The (210) surface of Y4ON [P21/m] was studied in learned potential, on a structure that it relaxed and DFT didn't, where its adsorption energy of N by a learned potential, on a structure that it relaxed and DFT didn't equals -3.79 eV. a GdNiO3(121) slab [Pnma, No. 62] was studied in r2SCAN (remark: on (121), next to Ni and O), where its barrier to splitting adsorbed H2 in r2SCAN equals 0.44 eV, its barrier to splitting gaseous H2 in r2SCAN equals 0.31 eV, its energy of H2's fragments side by side in r2SCAN equals -1.34 eV and its transition-state energy for splitting H2 in r2SCAN equals 0.31 eV. ScTa2N3 [P63/mmc, No. 194] was studied in r2SCAN, where its volume equals 10.7 Å³ per atom. AgIn27As27I [R3, No. 146] was studied in HSE06, where its magnetic moment equals 0.00 μB per atom. 4H-GaSb [P63mc] was studied in r2SCAN, where its shear modulus equals 35 GPa and its Young's modulus equals 86 GPa. Experimentally, GaSb (F-43m) has a shear modulus of 34 GPa (polycrystal, 298 K). Experimentally, GaSb (cubic, F-43m) has a Young's modulus of 76 GPa (298 K). Within r2SCAN+rVV10, Cu2SiSe3 [Imm2, No. 44] is found to have a volume of 20.4 Å³ per atom. AlSi3As4 [P4332, No. 212] was studied in HSE06, where its calculated least direct gap equals 1.97 eV, its calculated band gap with spin-orbit coupling equals 1.81 eV, its density equals 3.63 g/cm³ and its energy above competing phases equals 114 meV/atom. VNi [Pmm2] was studied in r2SCAN, where its shear modulus equals 63 GPa and its Young's modulus equals 170 GPa.